{"compound": "Li3LaAs2", "space_group": "P-3m1", "system": "(10-10) surface, 14.9 Å film", "method": "DFT-HSE06", "computed smallest direct gap [eV]": 0.970}
{"compound": "MgCd3STe3 (11-20)", "space_group": "R3m", "system": "11.2 Å thin film", "method": "HISS", "computed smallest direct gap [eV]": 2.576}
{"compound": "KNaHg2Br6 (11-20)", "space_group": "R-3", "system": "3.6 Å thin film", "method": "DFT (LDA)", "computed smallest direct gap [eV]": 3.092}
{"compound": "SrSnS2 (100)", "space_group": "Pmn21", "system": "8.3 Å thin film", "method": "DFT-HSE06", "computed smallest direct gap [eV]": 2.001}
{"compound": "LiO2", "space_group": "Pbca", "method": "PBEsol+D3(BJ)", "computed smallest direct gap [eV]": 0.217}
{"compound": "TiO2", "system": "(001) film, about 7 Å thick", "method": "DFT-HSE06", "computed smallest direct gap [eV]": 3.195}
{"compound": "2H-WTe2", "space_group": "P63/mmc", "method": "DFT-r2SCAN", "computed smallest direct gap [eV]": 1.062}
{"compound": "BiSO3F (100)", "space_group": "P21/m", "system": "9.1 Å thin film", "method": "HSEsol+SOC", "computed smallest direct gap [eV]": 3.984}
{"compound": "Pb4CdS5", "space_group": "Immm", "method": "DFT-HSE06", "computed smallest direct gap [eV]": 1.264, "hole conductivity effective mass (directional harmonic mean) [m_e]": 0.304}
{"compound": "GaAl2BP4", "space_group": "P3m1", "method": "DFT-PBEsol", "computed smallest direct gap [eV]": 0.752}
{"compound": "PbSnPo2", "space_group": "R-3m", "method": "HISS", "computed smallest direct gap [eV]": 0.293}
{"compound": "Cu2SnS3", "space_group": "Imm2", "system": "(010) surface, 17.1 Å film", "method": "DFT-HSE06", "computed smallest direct gap [eV]": 0.718}
{"compound": "PtSe2", "space_group": "R-3m", "method": "HSEsol", "computed smallest direct gap [eV]": 1.411}
{"compound": "ScPb2BiO6", "space_group": "P21/c", "method": "r²SCAN+rVV10", "computed smallest direct gap [eV]": 1.749}
{"compound": "SiSn", "space_group": "Pmna", "system": "(100) surface, 4.2 Å film, hydrogen-capped", "method": "r²SCAN+rVV10", "computed smallest direct gap [eV]": 1.895}
{"compound": "KNa2VSe4", "space_group": "I-42m", "method": "DFT-HSE06", "computed smallest direct gap [eV]": 1.920}
{"compound": "CdZn4Se2Te3 (010)", "space_group": "Cm", "system": "4.2 Å thin film", "method": "HISS", "computed smallest direct gap [eV]": 3.438}
{"compound": "LaTeO4F", "space_group": "C2/m", "system": "(110) surface, 11.8 Å film", "method": "DFT-HSE06", "computed smallest direct gap [eV]": 5.165}
{"compound": "In2TeS (110)", "space_group": "Pmn21", "system": "15.6 Å thin film", "method": "DFT-HSE06", "computed smallest direct gap [eV]": 1.658}
{"compound": "CaHgI2 (11-20)", "space_group": "R-3m", "system": "19.7 Å thin film", "method": "DFT (LDA)", "computed smallest direct gap [eV]": 3.240}
{"compound": "BeP2", "space_group": "C2/c", "system": "(001) surface, 11.2 Å film", "method": "DFT-r2SCAN", "computed smallest direct gap [eV]": 0.968}
{"compound": "Cd2ZnSeTe2", "space_group": "Cm", "system": "(010) surface, 8.8 Å film", "method": "DFT-HSE06", "computed smallest direct gap [eV]": 2.364}
{"compound": "In2Ga2AsSb3 (11-20)", "space_group": "P3m1", "system": "11.0 Å thin film", "method": "DFT-HSE06", "computed smallest direct gap [eV]": 1.133}
{"compound": "ZnWO4", "system": "(001) slab, approximately 8 Å in thickness, {101}-oriented in the parent tetragonal frame, sulfur in place of the outermost oxygen", "method": "GW (G₀W₀@r²SCAN)", "computed smallest direct gap [eV]": 3.035}